Calculated properties

We ran transition-state theory on RPBE with r²SCAN+rVV10's prefactor on a single Fe adatom at a close-packed step of Ag(100) (remark: the same calculation in r2SCAN+rVV10 missed its lab check on barriers; the adatom is metastable, as it's lower once it enters or rearranges the surface; the prefactor is assumed, and may be tenfold off) and found that its rate constant k(25 °C) per path for descent of the step by the exchange mechanism is 5.8e+09 s⁻¹, its rate constant k(100 °C) per path for descent of the step by the exchange mechanism is 2.1e+10 s⁻¹ and its rate constant k(250 °C) per path for descent of the step by the exchange mechanism is 9.5e+10 s⁻¹.
We ran hybrid DFT (HSE06) on Fe_Si in zinc-blende Si0.5Ge0.5 (an ordered alloy, charge -2, spin 2, about Td symmetry, nucleus: Ge with 4 Si at 2.39 to 2.40 Å, 9.92 Å from the atom with the most spin, mean of 12 alike) (remark: the isotropic part lacks core polarization) and found that its ⁷³Ge A-tensor principal component with the smallest absolute value is 1.02 MHz, its ⁷³Ge A-tensor principal component (second largest in magnitude) is 1.20 MHz and its largest-magnitude principal value of the ⁷³Ge hyperfine tensor is 1.21 MHz.
When the (Va_Ga + H_i) complex in monoclinic Ga2O3 (gallium site having 4 oxygen neighbours, mean distance 1.84 Å, excess of spin-up over spin-down worth 1 μB at charge +1 and 2 μB at charge 0, charge +1 relaxed to a metastable form) is calculated with DD-r²SCAN (remark: may be a broken-symmetry spin state; one charge is never the lowest (negative U); the spin is unsure), the donor level (+1/0) above Ev is 1.74 eV and the donor level (+1/0) below Ec is 3.80 eV.
We ran RPBE//r²SCAN+rVV10 on the reaction Hf* + 4 F* + CF3COOH(g) → Hf vacancy + HfF3(CF3COO)(g) + HF(g) at a top Hf atom (originally bonded to 6 F; already out on the surface, 6.3 Å from its lattice site) on surface-fluorinated monoclinic HfO2(-111) (F coverage: 18.3 atoms/nm²) (after surface restructuring, in a cell of 1.31 nm²) (remark: r2SCAN+rVV10 missed its lab check on which materials etch; the surface has many rebuilt forms, and lower ones may exist; the surface is metastable, as it has a lower form) and found that its overall reaction energy per atom removed is 1.35 eV.
When [Ag(C3H2O4)(H2O)]⁻ = [Ag(C3H2O4)(OH)]²⁻ + H⁺ (aqueous) (ligand, in any protonation state: malonate) is calculated with PBE0-D3(BJ)/SMD//B3LYP-D4 with 12 explicit outer waters (remark: the same calculation in ωB97M-V/SMD missed its lab check; the method's mean absolute error on like measurements is 2.2 log units), the pKa (25 °C) is 11.2.
We ran rev-vdW-DF2//r²SCAN+rVV10 on the reaction O-Ti(OiPr)3* + H2O → O-Ti(OH)(OiPr)2* + iPrOH (co-reactant's ligand exchange; following O-H* + Ti(OiPr)4 → O-Ti(OiPr)3* + iPrOH; the grafted Ti is bonded to one O and two OH of the surface) on hydroxylated α-Al2O3(0001), with 15.3 bridging OH per nm² (1.37 nm² cell) (remark: r2SCAN+rVV10 missed its lab check on barriers) and found that its intrinsic activation energy (adsorbed state to transition state) is 1.08 eV, its relative energy of the TS (separated reactants = 0) is 0.34 eV, its reverse activation energy relative to the adsorbed products is 0.67 eV and its maximum rise in energy from any state to a later one on the full reaction and desorption profile is 1.08 eV.
When the reaction Rh(EtCp)(cod)* → Rh(EtCp)* + cod* on Rh(111) precovered with 10.2 H per nm² (1.57 nm² cell, cod: 1,5-cyclooctadiene) is calculated with harmonic transition-state theory on RPBE//rev-vdW-DF2 (remark: DFT didn't follow the whole path; may be too fast, as any rise to the separated fragments isn't counted; the reactant is unbound in this method, so this means little), the base-10 logarithm of the forward reaction rate constant in s⁻¹ at 200 °C is -5.3, the base-10 logarithm of the forward reaction rate constant in s⁻¹ at 300 °C is -2.0 and the base-10 logarithm of the forward reaction rate constant in s⁻¹ at 400 °C is 0.3.
When an O atom (neighbours Zn at 2.01 Å (which has 4 O), Zn at 2.02 Å (4 O), In at 2.09 Å (6 O), In at 2.57 Å (6 O)) in low-density amorphous InGaZnO4 (4.75 g/cm³) (quenched structure 7, no defects, broadening of 1 eV, energy axis shifted so the ZnO peak matches experiment) is calculated with LAK with a full core hole on r²SCAN geometries (remark: not checked against measurements; a learned potential made the glass), the absolute height of the 1st of 2 peaks in the oxygen K-edge absorption spectrum is 1.22 Mb and the X-ray absorption cross-section σ at the 2nd of 2 O K-edge peaks is 0.43 Mb.
We ran PBEsol on rescaled r²SCAN geometries on a free-standing 1.17 nm thick (001) film of TaAs (I41md) (8 atomic layers, unlike faces with the top one Ta-terminated, with 8.4 O atoms/nm² adsorbed in an ordered layer on the top face, 300 K, current along the less conductive in-plane <100> axis) (remark: not checked against measurements; for the clean film: a lower magnetic state may have been missed) and found that its ballistic conductance ratio G/G_clean (same crystallographic direction) is 0.692.
When the recoil ejection of Br from the surface of p(2×2)-reconstructed Si(100) slab (initially adsorbate-free, tilted dimers) with HBr added at an areal density of 6.8 nm⁻² (momentum imparted along the outward normal to the topmost atom, Br, held to the surface by 1 Br-Si bond, 1.18 nm² surface cell at 0 K) is calculated with DFT (r2SCAN), the pre-recoil Br–Si bond distance between the kicked species and the surface is 2.21 Å and the Bader charge on the kicked Br atom before the kick is -0.65 e.
When the reaction BH2* → BH* + H* (decomposition of an adsorbed fragment; the group's H moves to a surface C atom that is bonded to its site) at two bonded surface atoms (C-BH2 and bare C) on otherwise H-terminated C(110) diamond surface (computational cell spanning 1.07 nm^2) is calculated with HSE06-D3(BJ)//r²SCAN+rVV10 with a CCSD(T) cluster correction (remark: not checked against measurements; other bonds change too; the surface rearranged as it relaxed), the reaction energy is 0.12 eV.
We ran optB86b-vdW on r²SCAN geometries on In migration by the vacancy mechanism in HfN (Fm-3m) (on N's site, paired with a vacancy of N) (remark: not checked against measurements) and found that its Eb(solute–vacancy), with Eb > 0 for attraction is 0.32 eV.
We ran HISS on a near-interface V_O–S complex for SiO2 on Si0.5Ge0.5(001) pseudomorphically strained to Si (at a depth of 0.3 Å in the Si0.5Ge0.5 from interface 1) (remark: one site in one model; not checked against measurements) and found that its passivation reaction energy (negative if exothermic) exchanging atoms with orthorhombic S8 (Fermi level at mid-gap of Si0.5Ge0.5) is -2.20 eV and its passivation reaction energy (negative if exothermic) from H2S, releasing H2 (Fermi level at mid-gap of Si0.5Ge0.5) is -1.70 eV.
We ran DFT (r2SCAN) on the (B_Ga + Sn_Ga) complex in GaAs (in the q = +1 charge state) (remark: such values missed their lab check; one k-point can split like atoms by about 0.3 eV) and found that its initial-state chemical shift of the arsenic 3d binding energy for one atom 1.4 Å from the centre of the defect, referenced to the perfect lattice is 0.75 eV, its initial-state EB(defective) − EB(pristine) for As 3d, averaged over 2 atoms 2.9 Å from the defect center is 0.46 eV, its initial-state EB(defective) − EB(pristine) for As 3d, averaged over 2 atoms 3.3 Å from the defect center is 0.47 eV, its initial-state chemical shift of the arsenic 3d binding energy for one atom 3.9 Å from the centre of the defect, referenced to the perfect lattice is 0.42 eV and its initial-state chemical shift of the arsenic 3d binding energy for one atom 4.4 Å from the centre of the defect, referenced to the perfect lattice is 0.51 eV.
When the first transition state in the aqueous cleavage of the Sn-O bond of Sn(CH3)(OH)2-OSn(OH)2CH3 (a cluster model of a tin-oxo resist) by H2O2 (keeping its O-O bond) (3 further explicit waters, etchant at 1 mol/L, a path on which the metal first binds the new group; at this point: Sn-O forms) is calculated with ωB97M-V/SMD//B3LYP-D4, the Sn(central)–O(leaving) Wiberg index is 0.37, the partial charge on the central Sn from IAO population analysis is 1.85 e, the leaving-oxygen IAO charge is -0.86 e and the Wiberg bond order (WBO) of the forming tin–oxygen bond is 0.04.
When the intermediate in the aqueous cleavage of the Si-N bond of Si(CH2SiH3)(OH)2-NHSiH3 (a cluster model of SiCN) by HF2⁻ with NH4⁺ (3 further explicit waters, etchant at 1 mol/L, its parts already together, associative path; at this point: adduct) is calculated with B3LYP-D4/C-PCM, the d(Si–N) for the bond to the leaving group is 2.103 Å, the new Si–F bond length is 1.705 Å and the angle of the new bond relative to the bond to the leaving group is 176 degrees.
When the gas-phase ion-pair formation e⁻ + WCl5(NEt2) → WCl5⁻ + NEt2⁺ (rearranged) + e⁻ is calculated with ωB97M-V//ωB97X-D3(BJ) (remark: not checked against measurements; far from the other functionals), the thermodynamic threshold (T = 0 K) is 3.43 eV.
We ran HSE06 on r²SCAN geometries on an H atom (neighbours Ga at 1.62 Å (which has 3 O), Ga at 1.98 Å (4 O); nearest O at 2.58 and 2.62 Å) at an O vacancy holding one H (charge 0; as H on metal; the missing O was bonded to 1 In and 2 Ga; nearest metals Ga at 1.8 Å, Ga at 2.0 Å, In at 2.5 Å, In at 2.6 Å and Ga at 3.5 Å) in amorphous In-Ga-Zn oxide (In:Ga:Zn = 2:3:1) (remark: not checked against measurements; a learned potential made the glass; it may ionize in a larger cell; this form is never the stable one in HSE06) and found that its one-third of the trace of the ¹H hyperfine tensor is 13.4 MHz, its A_min(¹H) (hyperfine principal value of smallest magnitude) is 10.4 MHz, its principal hyperfine parameter Aii of ¹H (second largest in magnitude) is 10.7 MHz and its principal value of A(¹H) with the largest magnitude is 19.0 MHz.
When an O atom (bonded to 2 In and 1 Ga; 2.65 Å from the defect) at an O vacancy holding two H (charge +2; as one H on metal and a hydroxyl; the missing O was bonded to 1 In and 2 Ga; nearest metals Ga at 1.9 Å, In at 2.2 Å, Ga at 2.5 Å, Ga at 2.8 Å and Ga at 3.6 Å) in amorphous InGaO_x (In/Ga = 1/2) is calculated with LAK on r²SCAN geometries (remark: such values missed their lab check; a learned potential made the glass), the C_Q(¹⁷O) is 4.34 MHz.
When the band of the antisymmetric deformation of GeH3 bonded to Si (4 modes per cell) at the reacting site after the step Ge2H6(g) → GeH3* + GeH3* (at the two atoms of one dimer (bare Si and bare Si)) on otherwise hydrogen-passivated Si0.25Ge0.75(001)-2×1 surface (slab model with a cell area of 2.5 nm²) is calculated with r²SCAN+rVV10 (remark: not checked against measurements; the product may have lower forms), the surface-normal component of the infrared intensity per cell is 2.8 km/mol.
When a supported 3-atom Pt cluster on hydroxylated m-HfO2(-111) bearing 2.3 terminal and 2.3 bridging OH groups per square nanometre (lowest-energy structure found, unreacted with the surface) is calculated with r²SCAN+rVV10 (remark: this method missed its lab check; rests on an intact structure that is metastable against reacting with the surface), the detachment energy of one atom to an isolated adatom is 1.27 eV.
When Al(N(CH3)2)3 + Si2H6 → Al(N(CH3)2)2(SiH3) + SiH3N(CH3)2 (silylation, gas phase) is calculated with ωB97M-V//ωB97X-D3(BJ) (remark: not checked against measurements), the ΔrH(298 K) is 27.2 kJ mol⁻¹, the Gibbs free energy change for the reaction at 100 °C and 1 bar is 13.5 kJ mol⁻¹, the Gibbs free energy change for the reaction at 200 °C and 1 bar is 10.3 kJ mol⁻¹, the Gibbs free energy change for the reaction at 300 °C and 1 bar is 7.1 kJ mol⁻¹ and the Gibbs free energy change for the reaction at 400 °C and 1 bar is 4.1 kJ mol⁻¹.
When a recoil event initiated on the phosphorus sublattice of cubic GaP (F-43m, no. 216) (one 20.6 eV recoil event along [-0.08 -1 -0.75] in a 144-atom cell at 0 K, 4-fold coordinated by Ga, launched 33° from the vector to a bonded neighbour, initial line of flight passing 0.6 Å from the P atom 3.8 Å ahead) is calculated with r²SCAN molecular dynamics, the potential energy relative to the perfect crystal at 4 fs is 1.47 eV, the potential energy relative to the perfect crystal at 5.03 fs is 2.38 eV, the potential energy relative to the perfect crystal at 8.32 fs is 6.28 eV, the potential energy relative to the perfect crystal at 12.14 fs is 8.50 eV, the potential energy relative to the perfect crystal at 17.69 fs is 5.57 eV and the potential energy relative to the perfect crystal at 26.01 fs is 7.62 eV.
We ran hybrid DFT (HSE06) on oxygen interstitial near the heterointerface of an amorphous ZrO2 film on amorphous Al2O3 (at a depth of 1.5 Å in amorphous Al2O3 from interface 1, first shell of 1 Al + 3 Zr for defect charge +2 and 3 Al + 1 Zr for -2) (remark: one site in one model; a metastable level; the glass itself may hold the carrier; the defect moves or rebonds away from this site; its depth differs with its charge; this method missed its lab check) and found that its E(+1/0) − EV, with EV of amorphous ZrO2 is 0.58 eV, its (+1/0) charge transition level below the CBM of amorphous ZrO2 is 4.48 eV, its E(+1/0) − EV, with EV of amorphous Al2O3 is 0.58 eV and its (+1/0) charge transition level below the CBM of amorphous Al2O3 is 4.86 eV.